DFT results

Calculations on Cl on O's site in amorphous Ga-Zn oxide (Ga:Zn = 2:1) (at an O site originally bonded to Ga at 1.84 Å, Ga at 1.86 Å, Ga at 1.87 Å) with r2SCAN (remark: a learned potential made the glass; not checked against measurements; one site in one model) yield an energy of the oxygen vacancy filling reaction with half a molecule of Cl2 (defect charge 0 unfilled and +1 filled, Fermi level at the conduction band minimum, negative if favoured) of -1.23 eV and an energy of the oxygen vacancy filling reaction with half a molecule of Cl2 (defect charge +2 unfilled and +1 filled, Fermi level at the conduction band minimum, negative if favoured) of -2.56 eV.

Calculations on substitutional N at the O site in a-InGaZnO with In:Ga:Zn = 4:2:3 (original O-site coordination: 1 Zn + 3 In at 1.94, 2.12, 2.24 and 2.28 Å, respectively) with HSE06 (remark: a learned potential made the glass; not checked against measurements, and a related check on crystals missed; one site in one model) yield an energy of the oxygen vacancy filling reaction with half a molecule of N2 (defect charge 0 unfilled and -1 filled, Fermi level at the conduction band minimum, negative if favoured) of 0.47 eV and an energy of the oxygen vacancy filling reaction with half a molecule of N2 (defect charge +2 unfilled and -1 filled, Fermi level at the conduction band minimum, negative if favoured) of 0.43 eV.

With HISS, we obtain for substitutional F at the O site in a-InGaZnO with In:Ga:Zn = 3:1:1 (original O-site coordination: 1 Ga + 3 In at 1.87, 2.18, 2.25 and 2.30 Å, respectively) (remark: a learned potential made the glass; not checked against measurements; one site in one model) an energy of the oxygen vacancy filling reaction with half a molecule of F2 (defect charge 0 unfilled and +1 filled, Fermi level at the conduction band minimum, negative if favoured) of -4.33 eV and an energy of the oxygen vacancy filling reaction with half a molecule of F2 (defect charge +2 unfilled and +1 filled, Fermi level at the conduction band minimum, negative if favoured) of -5.37 eV.

With HSE06, we obtain for the F dopant at the O site of amorphous Ga-Zn-O with cation ratio Ga:Zn = 1:5 (mean over 5 sites with 4 Zn around the replaced O) (remark: a learned potential made the glass; not checked against measurements) an energy of the oxygen vacancy filling reaction with half a molecule of F2 (defect charge 0 unfilled and +1 filled, Fermi level at the conduction band minimum, negative if favoured) of -3.80 eV and an energy of the oxygen vacancy filling reaction with half a molecule of F2 (defect charge +2 unfilled and +1 filled, Fermi level at the conduction band minimum, negative if favoured) of -4.85 eV.

Calculations on substitutional N at the O site in a-InGaZnO with In:Ga:Zn = 3:1:2 (at an O site with original In–O bond lengths of 2.10, 2.18, 2.21 and 2.27 Å) with r2SCAN (remark: a learned potential made the glass; not checked against measurements, and a related check on crystals missed; one site in one model) yield an energy of the oxygen vacancy filling reaction with half a molecule of N2 (defect charge 0 unfilled and -1 filled, Fermi level at the conduction band minimum, negative if favoured) of 0.43 eV and an energy of the oxygen vacancy filling reaction with half a molecule of N2 (defect charge +2 unfilled and -1 filled, Fermi level at the conduction band minimum, negative if favoured) of 1.26 eV.

With HSE06, we obtain for F on O's site in amorphous In-Ga-Zn oxide (In:Ga:Zn = 4:1:1) (at an O site originally bonded to In at 2.05 Å, In at 2.18 Å, In at 2.26 Å, In at 2.46 Å) (remark: a learned potential made the glass; not checked against measurements; one site in one model) an energy of the oxygen vacancy filling reaction with half a molecule of F2 (defect charge 0 unfilled and +1 filled, Fermi level at the conduction band minimum, negative if favoured) of -4.91 eV and an energy of the oxygen vacancy filling reaction with half a molecule of F2 (defect charge +2 unfilled and +1 filled, Fermi level at the conduction band minimum, negative if favoured) of -3.90 eV.

Calculations on the N dopant at the O site of amorphous In-Zn-O with cation ratio In:Zn = 1:2 (at an O site with original In–O bond lengths of 2.11, 2.13, 2.26 and 2.32 Å) with r2SCAN (remark: a learned potential made the glass; not checked against measurements, and a related check on crystals missed; one site in one model) yield an energy of the oxygen vacancy filling reaction with half a molecule of N2 (defect charge 0 unfilled and -1 filled, Fermi level at the conduction band minimum, negative if favoured) of 0.73 eV and an energy of the oxygen vacancy filling reaction with half a molecule of N2 (defect charge +2 unfilled and -1 filled, Fermi level at the conduction band minimum, negative if favoured) of 0.89 eV.

Calculations on F on O's site in amorphous InGaZnO4 (at an O site originally bonded to Ga at 1.91 Å, In at 2.14 Å, In at 2.26 Å, In at 2.33 Å) with DD-PBE0 (remark: a learned potential made the glass; not checked against measurements; one site in one model) yield an energy of the oxygen vacancy filling reaction with half a molecule of F2 (defect charge 0 unfilled and +1 filled, Fermi level at the conduction band minimum, negative if favoured) of -4.73 eV and an energy of the oxygen vacancy filling reaction with half a molecule of F2 (defect charge +2 unfilled and +1 filled, Fermi level at the conduction band minimum, negative if favoured) of -5.31 eV.